Computed values

Q: What does DFT-r2SCAN give for orthorhombic RbCu2S3 (rubidium copper sulfide) in Cmcm?
A: The bulk modulus is 33 GPa.

Q: What does DFT-r2SCAN give for ZrMnGe in Pnma?
A: The bulk modulus is 121 GPa.

Task: estimate the DFT-r2SCAN result for Li3AuBi in P21/m.
Answer: bulk modulus 37 GPa

Task: estimate the DFT-r2SCAN result for orthorhombic Sc3MgC4 (scandium magnesium carbide) in Immm.
Answer: bulk modulus 146 GPa